First-principles data

[PBEsol] beta-Ga2Se3 (space group Cc), -2.25% biaxial strain in the (001) plane, other dimensions held: strain-induced change in total energy = 7.860 meV atom⁻¹, mean in-plane stress σ∥ (positive = tensile) = -2.239 GPa
[PBE] ScInN2 (space group R-3m), +2% biaxial strain in the (10-10) plane: strain-induced change in total energy = 10.32 meV atom⁻¹, mean in-plane stress σ∥ (positive = tensile) = 6.589 GPa